formula	space group	case	functional	remark	result
alpha-Al2O3	R-3c	Ge on Al's site, net spin 0 μB at charge -1 and 1 μB at charge -2	r2SCAN	one charge is never the lowest (negative U)	mass-weighted displacement ΔQ between charge states -1 and -2 4.42 amu^½ Å; largest single-atom relaxation between charge states -1 and -2 0.48 Å
hexagonal La2O3	P-3m1	Ge on La's site, net spin 1 μB at charge 0 and 0 μB at charge -1, in a metastable form at charge -1	DD-r2SCAN	one charge is never the lowest (negative U)	mass-weighted displacement ΔQ between charge states 0 and -1 4.99 amu^½ Å; largest single-atom relaxation between charge states 0 and -1 0.66 Å
alpha-quartz SiO2	P3221	F on O's site next to Hf on Si's site, net spin 1 μB at charge 0 and 0 μB at charge -1, in a metastable form at charge -1	DD-r2SCAN	it has rearranged away from the named sites; one charge is never the lowest (negative U)	mass-weighted displacement ΔQ between charge states 0 and -1 5.04 amu^½ Å; largest single-atom relaxation between charge states 0 and -1 0.76 Å
wurtzite AlN	P63mc	Mo on Al's site, net spin 0 μB at charge +3 and 1 μB at charge +2	HSE06	-	mass-weighted displacement ΔQ between charge states +3 and +2 1.14 amu^½ Å; largest single-atom relaxation between charge states +3 and +2 0.08 Å
diamond (carbon)	-	substitutional Na (NaC), net spin 1 μB at charge -2 and 0 μB at charge -3	HSE06	an unsure charge correction	mass-weighted displacement ΔQ between charge states -2 and -3 0.71 amu^½ Å; largest single-atom relaxation between charge states -2 and -3 0.12 Å
beta-silicon nitride	#176	O–O complex (O$_{\mathrm{i}}$–O$_{\mathrm{i}}$), net spin 0 μB at charge 0 and 1 μB at charge -1, in a metastable form at charge -1	DD-r2SCAN	-	mass-weighted displacement ΔQ between charge states 0 and -1 2.52 amu^½ Å; largest single-atom relaxation between charge states 0 and -1 0.39 Å
rutile GeO2	P42/mnm	Pt on Ge's site, net spin 1 μB at charge +1 and 0 μB at charge 0	HSE06	-	mass-weighted displacement ΔQ between charge states +1 and 0 0.83 amu^½ Å; largest single-atom relaxation between charge states +1 and 0 0.05 Å
near-interface V_C at SiO$_2$/4H-SiC(1$\bar{1}$00)	-	0.2 Å into the 4H-SiC from interface 2, at a site bonded to 1 O + 3 Si	HSE06	one site in one model; one charge is only metastable; the defect moves or rebonds away from this site; includes a wider rearrangement of the stack; this method missed its lab check; includes rebonding	mass-weighted displacement ΔQ between charge states 0 and -2 6.6 amu^½ Å